First-principles data

r2SCAN+rVV10 gives CrZr3Se8 (space group R-3m) an E_form of -1.29 eV atom⁻¹.
r2SCAN+rVV10 gives BiSbAs (space group C2/m) an E_form of 0.01 eV atom⁻¹.
Experimentally, Ta2C (P-3m1) has a formation enthalpy of -51 kcal/mol (298 K). r2SCAN gives α-tantalum hemicarbide an E_form of -0.70 eV atom⁻¹.
r2SCAN gives a random alloy of La0.7Bi1.3Sn2O7 (space group Fd-3m) (remark: The cell didn't keep the structure that is given, since the atoms of one kind of site moved 0.31 Å together, so its values are those of a distorted form) an E_form of -2.05 eV atom⁻¹.
r2SCAN+rVV10 predicts that ordered Mg0.5Cd0.5Te (space group P3m1) has an E_form of -0.77 eV atom⁻¹.
r2SCAN+rVV10 gives TiSb3S8 (space group R-3m) an E_form of -0.53 eV atom⁻¹.
r2SCAN predicts that a random alloy of V2.5Fe2.5SiB2 (space group I4/mcm) has an E_form of -0.46 eV atom⁻¹.
r2SCAN predicts that Ta3VO8 (space group Cm) has an E_form of -2.86 eV atom⁻¹.
r2SCAN+rVV10 predicts that Ca3HgCl8 (space group R-3m) has an E_form of -2.28 eV atom⁻¹.
r2SCAN gives BiNbO4 (bismuth niobate) (space group Pnna) an E_form of -2.30 eV atom⁻¹.
r2SCAN+rVV10 gives YPSe2S2 (space group P-1) an E_form of -1.10 eV atom⁻¹.
r2SCAN+U gives a random alloy of Mg0.375Ni0.625WO4 (space group P2/c) an E_form of -2.19 eV atom⁻¹.